[AM05] Zr5Pb3As [P63/mcm], Sb substituting for As, 1 in 4 (remark: doubtful: it includes the strain energy of another functional's geometry): ΔE_sub = 1.41 eV
[TM] SnGe5Se5Te [P3m1], Bi substituting for Sn, 1 in 4 (remark: doubtful: it includes the strain energy of another functional's geometry): ΔE_sub = 0.71 eV
[GGA-PBEsol] monoclinic In₂GaAl₄P₇ [Cm, monoclinic], neutral Vac(In) (site 1 of 2), 28-atom supercell (remark: doubtful): total spin moment ms of the cell = 1.034 Bohr magnetons
[MACE-MPA-0+D3(BJ) (machine-learned potential)] orthorhombic YScN₂ [Pmmm, orthorhombic], neutral Vac(N) (next to 2 Sc and 4 Y), supercell size: 24 atoms, reference: pure elements: formation energy E_f = 3.47 eV
[PET-OMat-S (machine-learned potential)] (101) tetragonal YGeS surface [P4/nmm, tetragonal], film thickness 6.9 Å: surface energy γ = 0.71 J m-2
[r2SCAN+SOC] Ca5LaN4 [C2/m], (010) surface, 3.6 Å film: calculated E_gap = 0.00 eV
[r2SCAN+rVV10] KCNS [Pbcm]: calculated E_gap = 4.48 eV
[DFT-LDA] KCuCl2, (11-20) film, about 10 Å thick (on the ordered crystal's own axes), with Rb for the outermost K: ionization potential (IP) = 5.38 eV
[mBEEF] cubic MnN [Fm3̄m, cubic], Br(N), site fraction 1/16 (remark: not the ground state; doubtful: it includes the strain energy of another functional's geometry): ΔE_sub = 4.94 eV
[r²SCAN] (100) orthorhombic Zr₂Co₂Sn surface [Cmmm, orthorhombic], film thickness 7.7 Å: density of states within about 0.2 eV of the Fermi energy = 0.718 states/eV per atom
[GGA-PBEsol] monoclinic In₅As₃S₃ [Pm, monoclinic], neutral Vac(In) (next to 3 As and 1 S), supercell size: 33 atoms, reference: pure elements: formation energy E_f = 3.09 eV
[HSE] PtCu6 [I4/mmm], (101) surface, 8.0 Å film: calculated E_gap = 0.00 eV
[r²SCAN] monoclinic Fe₄Co₅Ni₇ [P2/m, monoclinic], Zn(Fe) (site 4 of 4), site fraction 1/8: density of states within about 0.4 eV of the Fermi energy = 0.704 states/eV per atom, spin polarization around the Fermi energy = -61.22 %, total spin moment ms of the cell = 47.31 Bohr magnetons, largest on-site spin moment = 3.072 Bohr magnetons
[HISS] (010) orthorhombic SrNiF₄ surface [Cmc2₁, orthorhombic], film thickness 7.2 Å (remark: not the ground state): calculated E_gap = 7.10 eV
[GGA-PBEsol] rhombohedral SrMg₉Y₂ [R3̄m, rhombohedral], neutral Vac(Sr), supercell size: 48 atoms, reference: pure elements: formation energy E_f = 2.21 eV
[r²SCAN] tetragonal Ca₅Mg₄Y [P4/mmm, tetragonal]: average volume per atom = 32.7 A^3/atom